Calculated properties

VTi$_2$HfO$_8$ [Cm], biaxially strained by +3% in the (001) plane by PBE+U → maximum spin magnetic moment on a single atom 1.067 Bohr magnetons
VTa$_3$O$_{10}$ [Pm] by PBEsol → electron effective mass 0.76 m_e
NbTiO$_4$ [Pmn2$_1$] by PET-OMat-S (machine-learned potential) (remark: without LO-TO splitting) → ω$_{max}$(Γ) 665 cm^-1
rock-salt MgSe [Fm-3m] by r²SCAN → cell volume per atom 20.5 A^3/atom